{"formula": "K₂Na₄MnCl₈ (potassium sodium manganese chloride)", "sg": "I4/mmm", "xc": "HSE06 hybrid DFT", "remark": "doubtful: it includes the strain energy of another functional's geometry", "energy of mixing from Na6MnCl8 and K6MnCl8 in the Fm-3m structure [meV/atom]": 36.95}